Computed values

Calculations on Hf₃CN₂ [P2₁/m] (ε_biax = -2% in the (001) plane) with r2SCAN yield a distance from carbon to the furthest atom in its first coordination sphere of 2.262 Å and an out-of-plane strain normal to (001) of 1.375 %.

With PBEsol, we obtain for HfZr₂Nb₂C₂N₃ [Imm2] (+1.6% uniaxial strain parallel to [100]) a distance from carbon to the furthest atom in its first coordination sphere of 2.322 Å and an avg. transverse strain ε_T of -0.378 %.

With r2SCAN, we obtain for TaNb₂W₃C₅ [Cm] (ε_biax = -1% in the (010) plane) a distance from carbon to the furthest atom in its first coordination sphere of 2.257 Å and an out-of-plane strain normal to (010) of 0.682 %.

With r2SCAN, we obtain for Sn₂C₃Si₃ [Cm] (+0.75% uniaxial strain parallel to [001]) a distance from carbon to the furthest atom in its first coordination sphere of 2.248 Å and an avg. transverse strain ε_T of -0.192 %.